| Compound | Case | Theory | Remark | Result |
|---|---|---|---|---|
| fluorinated wurtzite ZnO (10-10) surface with an F coverage of 11.9 nm⁻² | ligand transfer F* + SiHCl(CH3)2 → Cl* + SiHF(CH3)2, which hands Cl to a top Zn atom (originally bonded to 4 F and 1 O), surface unit cell of 1.34 nm² | HSE06-D3(BJ)//r2SCAN+rVV10 | not checked against measurements; the surface is metastable, as it has a lower form | energy of the lowest-energy bound state located relative to the separated reactants -1.62 eV; reaction energy from the deepest bound state found to the separated products 0.67 eV |
| 5-fold site of α-AlF3(01-12) | ligand transfer F* + SiCl4 → Cl* + SiFCl3, which hands Cl to a top Al atom (originally bonded to 5 F; already with 1 Cl in place of as many F), surface unit cell of 1.92 nm² | r2SCAN+rVV10 | not checked against measurements | energy of the lowest-energy bound state located relative to the separated reactants -1.31 eV |
| GaF3(01-12) at its fivefold site | ligand transfer F* + HCl → Cl* + HF, which hands Cl to a top Ga atom (originally bonded to 5 F), 2.01 nm² cell | r2SCAN+rVV10 | not checked against measurements | energy of the lowest-energy bound state located relative to the separated reactants -1.68 eV |
| InF3(01-12) | ligand transfer F* + Ga(CH3)3 → CH3* + GaF(CH3)2, which hands CH3 to a top In atom (originally bonded to 6 F), surface unit cell of 1.17 nm² | r2SCAN+rVV10 | not checked against measurements | energy of the lowest-energy bound state located relative to the separated reactants -1.95 eV; reaction energy from the deepest bound state found to the separated products 2.23 eV |
| ZnF2(110) | ligand transfer F* + GaCl3 → Cl* + GaFCl2, which hands Cl to a top Zn atom (originally bonded to 5 F), surface unit cell of 1.65 nm² | ωB97M-V//r2SCAN+rVV10 | not checked against measurements | energy of the lowest-energy bound state located relative to the separated reactants -2.31 eV; reaction energy from the deepest bound state found to the separated products 2.38 eV |
| F-covered amorphous Al2O3 (7.2 F atoms/nm²) | ligand transfer F* + SiCl(CH3)3 → Cl* + SiF(CH3)3, which hands Cl to a top Al atom (originally bonded to 2 O and 2 F), surface unit cell of 1.11 nm² | rev-vdW-DF2//r2SCAN+rVV10 | not checked against measurements; one patch of a glass that a learned potential made; the surface is metastable, as it has a lower form | energy of the lowest-energy bound state located relative to the separated reactants -1.22 eV; reaction energy from the deepest bound state found to the separated products 1.11 eV |